- ordered Cd0.5Zn0.5Te (P3m1, No. 156), (0001)-plane biaxial strain: +1%: BLYP min. optical phonon freq. at Γ (imag. as negative) 38.06 cm^-1
- NbSe2, sheet: optB88-vdW min. optical phonon freq. at Γ (imag. as negative) 122.8 cm^-1